Computed values

With r2SCAN, we obtain for a (010)-oriented surface of Pt3Mn2Ti (Cmmm) (t_film = 5.9 Å) (remark: not the ground state; doubtful) a work function φ of 4.55 eV.
Calculations on a (110) film of Fr3Bi (about 10 Å thick, with Na for the outermost Fr) with HSE06 yield a work function φ of 2.96 eV.
With r2SCAN, we obtain for a (110)-oriented surface of GaCoTaLi (F-43m) (t_film = 8.3 Å) a work function φ of 3.37 eV.
With r2SCAN, we obtain for a (110)-oriented surface of Fe4NbHf5 (P4/mmm) (t_film = 4.4 Å) a work function φ of 4.02 eV.
With LDA, we obtain for the (101) surface of Ba4Mg3 (I4/mmm) (4.2 Å film) a work function φ of 1.17 eV.
With PBEsol, we obtain for the (11-20) surface of VMo2C2 (R-3m) (10.3 Å film) a work function φ of 4.22 eV.
Calculations on a (110)-oriented surface of Nb3Ti4 (I4/mmm) (t_film = 11.5 Å) with r²SCAN+D3(BJ) yield a work function φ of 4.56 eV.
With HSE06, we obtain for a (100)-oriented surface of CoFeMn2 (I4/mmm) (t_film = 3.4 Å) a work function φ of 3.95 eV.